| Formula | Case | Method | Computed direct gap E_g,dir [eV] |
|---|---|---|---|
| Mo2SSe3 | 2D form, -0.75% in-plane biaxial strain | rSCAN | 1.636 |